| Compound | Symmetry | System | Theory | Remark | Result |
|---|---|---|---|---|---|
| hydrogen-terminated Ge(001)-2×1 surface, in-plane strain −3.0% (positive = tensile) | - | reaction H* + H* → H2(g) (recombinative desorption) at the two atoms of one dimer (Ge-H and Ge-H), slab model with a 2.41 nm² lateral cell | transition-state theory on HSE06-D3(BJ)//r2SCAN+rVV10 with a ωB97M-V cluster correction | r2SCAN+rVV10 missed its lab check on barriers | log10 of the rate constant of crossing the barrier in s⁻¹ (300 °C) -7.6; log10 of the rate constant of crossing the barrier in s⁻¹ (400 °C) -4.5; log10 of the rate constant of crossing the barrier in s⁻¹ (500 °C) -2.1 |
| bis(N,N'-diisopropylacetamidinato)nickel adsorbed on bare Cu(111) | - | not dissociated, surface concentration 0.67E14 cm-2 | r2SCAN+rVV10 | - | net Bader charge on the adsorbate -0.30 e; work function change on adsorption -1.54 eV; magnitude of the adsorbate's Hirshfeld spin moment 1.33 μB |
| a parallel bilayer of InSe sliding from AbbA BccB to AbbA CaaC stacking | - | under a vertical pressure of 8 GPa, sites lettered from the bottom, anions in capitals | rev-vdW-DF2 | not checked against measurements; sensitive to the choice of valence shells | energy of a shear domain wall (Frenkel-Kontorova model) 1.377 eV/nm; energy of a tensile domain wall (Frenkel-Kontorova model) 2.274 eV/nm; width of a tensile domain wall (Frenkel-Kontorova model) 2.31 nm |
| reaction Ru(EtCp)(dmpd)* + O* → Ru(CH3C(CH)CHC(CH2)CH3)(EtCp)* + OH* on Ru(0001) precovered with 5.0 O per nm² | - | 1.59 nm² cell, dmpd: 2,4-dimethylpentadienyl | optB88-vdW//rev-vdW-DF2 | the same calculation in rev-vdW-DF2 missed its lab check on clean surfaces' barriers; the clean surface's cell may differ in width | energy of the transition state less that on the clean surface, both relative to the gas 0.57 eV |
| the gas-phase reaction Zr(MeCp)2Me(OMe) → Zr(MeCp)2HMe + HCHO | - | - | PBE0-D3(BJ) | not checked against measurements | reaction enthalpy at 298 K 240.3 kJ/mol; reaction entropy at 298 K and 1 bar 158 J/(mol K) |
| polar orthorhombic (Pca21) ZrO2 with Mg on 3.12% of the cation sites and compensating vacancies on 1.56% of the O sites | - | epitaxially strained to the (111) plane of the polar phase at +2% biaxial strain, in its own lowest-energy orientation, single Zr31MgO63 SQS | r2SCAN+rVV10 | not checked against measurements | energy relative to the polar Pca21 film 0.0 meV per formula unit |
| pristine α-Al2O3(0001) | - | C atom (in CHO2; bonded to H and 2 O) of reacted HCOOH (split into CHO2 (on Al) and H (on O)), 0.73 nm⁻² coverage | PBEsol ΔSCF on r2SCAN+rVV10 geometries | other products may be lower; less sure, as electrons probably drifted into a level that the hole pulls down | core-level C 1s binding energy (from the vacuum level of the adsorbate-free surface, calibrated to one measured line) 293.35 eV |
| gas-phase dissociative electron capture by [LiCl]2 to give LiCl and the LiCl⁻ anion | - | - | r2SCAN-D4//ωB97X-D3(BJ) | not checked against measurements | thermochemical threshold energy at 0 K 1.52 eV |
| an O vacancy near the interface of amorphous SiO2 on amorphous InGaZnO4 | - | 0.3 Å into the amorphous SiO2 from interface 1, at a site bonded to 1 In + 1 Si + 1 Zn | DFT-HSE06 | one site in one model | net spin moment (charge state +1) 1 μB; shortest distance across the vacancy, Si-Zn (charge state +1) 2.85 Å; largest Hirshfeld spin of one atom, on Si (charge state +1) 0.39 μB |
| gas-phase dissociative electron attachment e⁻ + AlH2(NHMe) → AlH2⁻ + NHMe | - | - | r2SCAN-D4//ωB97X-D3(BJ) | not checked against measurements | thermochemical threshold energy at 0 K 3.12 eV |
| wurtzite AlN | #186 | Zn at the Al position neighboring the N vacancy, charge 0, atom: Zn with 3 N at 2.02 Å, part of the defect | PBEsol ΔSCF on r2SCAN geometries | such values missed their lab check, which had only other elements | core-level Zn 2p binding-energy shift (relative to Zn on Al's site at charge -1) 0.94 eV |
| the gas-phase dissociation WFCl5⁺ → WCl5 + F⁺ | - | - | ωB97M-V//ωB97X-D3(BJ) | not checked against measurements | dissociation energy at 0 K 10.73 eV |
| gas-phase dissociative electron attachment e⁻ + IrCp(CO)(PMe3) → Ir(CO)(PMe3) + Cp⁻ | - | - | B2GP-PLYP-D3(BJ)//ωB97X-D3(BJ) | not checked against measurements | thermochemical threshold energy at 0 K 2.43 eV |
| amorphous oxide with a metal composition of In:Ga:Zn = 10:1:1 | - | O atom (neighbours Ga at 1.93 Å (which has 4 O), In at 2.02 Å (5 O), In at 2.09 Å (5 O); 2.4 Å from the defect) at an O vacancy holding two H (charge 0; as two H on metals; the missing O was bonded to 2 In, 1 Ga and 1 Zn; nearest metals Ga at 2.2 Å, Zn at 2.2 Å, In at 2.2 Å, In at 2.3 Å and In at 3.6 Å) | HSE06 on r2SCAN geometries | such values missed their lab check; a learned potential made the glass | quadrupole coupling C_Q of ¹⁷O 6.52 MHz; field-gradient asymmetry η 0.28 |
| a-Si3N4 slab terminated by NH2 (4.3 nm⁻²) and NH (4.3 nm⁻²) | - | tetrakis(dimethylamido)hafnium adsorbed on a full inhibitor layer of butanoic acid (bound by nPrCOOH + NH2* → C4H7O2* + NH3; 4.3 per nm²), less one molecule per cell,, 1.16 nm² of surface per supercell | HSE06-D3(BJ)//r2SCAN+rVV10 | not checked against measurements; one patch of a glass that a learned potential made; the slab has a lower form | molecular adsorption energy (negative if bound) -0.74 eV |
| gaseous NbO2F | - | name: fluorodioxoniobium | B2GP-PLYP-D3(BJ)//ωB97X-D3(BJ) | not checked against measurements; spin-contaminated | vertical ionization energy 11.49 eV |
| wurtzite AlN with Ca on 16.7% of the cation sites and Ti on 16.7% of the cation sites | - | stress-free, one quasi-random Al32Ca8Ti8N48 cell | r2SCAN+rVV10 | - | volume per cation site 23.31 Å³; c/a ratio 1.569; mean internal parameter u 0.3878 |
| amorphous oxide with a metal composition of In:Ga:Zn = 1:1:4 | - | Zn atom (bonded to 4 O at 1.91 to 2.23 Å), defect-free, melt-quenched sample 4 | LAK on r2SCAN geometries | such values missed their lab check; a learned potential made the glass | quadrupole coupling C_Q of ⁶⁷Zn 30.5 MHz |
| clean β-Ga2O3(010) with an adsorbed F atom | - | adsorbate density 0.73 nm^-2 | r2SCAN+rVV10 | not checked against measurements; the gap nearly closes, so it's sensitive to the cell and method; the surface is metastable, as it has a lower form | adsorption energy (negative if bound) -4.02 eV; adsorption energy (against half a free F2 molecule) -3.16 eV |
| P21/c monoclinic phase of ZrO2 with Mg dopants on 3.12% of cation sites and Ta co-dopants on 6.25% | - | zero stress, one Zr29Ta2MgO64 special quasirandom structure (SQS) | r2SCAN+rVV10 | - | effective coordination number of O 3.4; mean bond length of O 2.133 Å |
| MoCl* → Mo* + Cl* on Mo(111) | - | - | optB88-vdW//rev-vdW-DF2 | the same calculation in rev-vdW-DF2 missed its lab check | activation barrier from the adsorbed reactant 0.39 eV |
| a shorted capacitor of tetragonal (P4mm) PbZr0.5Ti0.5O3 (001) between SrO-ended SrMoO3(001) electrodes | - | 17 cation planes thick, ending in (Zr,Ti)O2, ordered alloy, cubic perovskite SrMoO3 strained to fit the film, abrupt single-domain model, planes counted from the interface that the polarization points away from | r2SCAN+rVV10 | not checked against measurements | density of states at the Fermi level in cation plane 13 0.11 per eV per cation; density of states at the Fermi level in cation plane 14 0.016 per eV per cation; density of states at the Fermi level in cation plane 15 0.49 per eV per cation; density of states at the Fermi level in cation plane 16 0.019 per eV per cation; density of states at the Fermi level in cation plane 17 0.45 per eV per cation |
| diamond cubic Si | - | substitutional As atom neighboring a substitutional Pt atom, charge -1, spin 1, about C3v symmetry, nucleus: Si with 1 Pt at 2.31 Å and 3 Si at 2.33 to 2.36 Å, 2.31 Å from the atom with the most spin, mean of 3 alike | DFT-HSE06 | the ground state is unsure; sensitive to the k-mesh | net spin on the atom (in its Voronoi cell) 0.207 electrons; net s spin on the atom (in its PAW sphere) 0.015 electrons; net p spin on the atom (in its PAW sphere) 0.058 electrons; net d spin on the atom (in its PAW sphere) 0.006 electrons |
| InGaZnO4 (amorphous, quench rate = 3 K/ps) | - | In atom (bonded to 5 O and 1 H; to 5 O without the defect; 2.13 Å from the defect) at interstitial H (charge -1; as H on metal; nearest metals Ga at 1.6 Å, In at 2.1 Å, Zn at 2.6 Å, Zn at 3.2 Å and Zn at 3.3 Å) | DFT-r2SCAN | not checked against measurements; a learned potential made the glass; usually not the lowest form at this charge; includes a lasting rearrangement of the glass; without the cell's charged background, about 0.2 eV higher per unit of positive charge; with the core hole its sign may differ | initial-state In 1s binding-energy shift (relative to its element's mean in the defect-free film) 0.75 eV; initial-state In 1s binding-energy shift (relative to the same atom without the defect) 0.60 eV |
| clean TiN(100) surface | - | reaction [C4H7O]* + RuCp2 → C5H5* + [C4H7O]Ru(C5H5)* (RuCp2 = bis(cyclopentadienyl)ruthenium) at a full inhibitor layer of butanal (bound by butanal → C4H7O* + ½ H2; 5.6 per nm²), less one molecule per cell,, 1.78 nm² supercell, gas pressure 10 Pa | transition-state theory on rev-vdW-DF2//r2SCAN+rVV10 | not checked against measurements; from a constrained structure, not a true saddle; the constraint may raise the top; with estimated vibrations | Arrhenius activation energy of the reaction from the adsorbed state (250 °C) 3.55 eV; log10 of the rate constant of the reaction from the adsorbed state in s⁻¹ (250 °C) -21.4; log10 of the reverse rate constant in s⁻¹ (250 °C) -0.9; log10 of the forward rate per site in s⁻¹, ignoring the reverse reaction (250 °C) -30.0 |
| clean (10-10) face of In0.25Ga0.75N | - | reaction NH3(g) → NH2* + H* (dissociative adsorption; NH2 goes to the Ga atom and H to the N atom) at two bonded surface atoms (bare Ga and bare N), slab model with a 1.39 nm² lateral cell | HSE06-D3(BJ)//r2SCAN+rVV10 | r2SCAN+rVV10 missed its lab check on barriers; one random arrangement of the alloy | activation barrier (from the adsorbed state) 0.84 eV; transition-state energy (relative to the separated reactants) -0.76 eV; reverse barrier 1.28 eV |
| 4H-SiC(0001) with each outermost Si capped by one OH | - | Hf atom (bonded to 4 O, and to 3 O of the surface) of intact adsorbed Hf(OMe)4, 1.02 nm⁻² coverage | PBEsol ΔSCF on r2SCAN+rVV10 geometries | not checked against measurements; an idealized termination; less sure for a transition metal in a compound | core-level Hf 4f7/2 binding-energy shift (relative to Hf bonded to 4 O in gaseous Hf(OMe)4) -0.58 eV |
| Mo(NH2)I2* dissociation to Mo(NH2)I* and I* on the Mo/N termination of β-Mo2N(001) | - | - | optB88-vdW//rev-vdW-DF2 | the same calculation in rev-vdW-DF2 missed its lab check; the program warned about an electronic state | activation barrier from the adsorbed reactant 0.19 eV |
| GaN:Ca,Hf (12.5 and 12.5 cat%, respectively), layered hexagonal structure with the layers fixed flat | - | zero stress, one Ga36Ca6Hf6N48 special quasirandom structure (SQS) | r2SCAN+rVV10 | not checked against measurements | energy relative to the wurtzite phase 278.4 meV per formula unit |
| an isolated pair of neutral H and Na atoms | - | lowest electronic state found, positive if the Na end is positive | scalar-relativistic r2SCAN | - | dipole moment (0.6 Å apart) 2.16 D; dipole moment (0.7 Å apart) 2.65 D; dipole moment (0.8 Å apart) 3.17 D; dipole moment (0.9 Å apart) 3.66 D; dipole moment (1 Å apart) 4.07 D; dipole moment (1.1 Å apart) 4.41 D |
| planar-constrained hexagonal h-GaN with 8.33% of the cations replaced by Sc | - | zero stress, one Ga44Sc4N48 special quasirandom structure (SQS) | DFT (LDA) | the same calculation in HSE06 missed its lab check | calculated band gap (counting any defect levels) 1.8 eV |
| wurtzite GaN with 33.3% Dy on the cation sublattice | - | zero stress, one Ga32Dy16N48 special quasirandom structure (SQS) | DFT (LDA) | not checked against measurements | longitudinal sound speed along c at open circuit 5.78 km/s |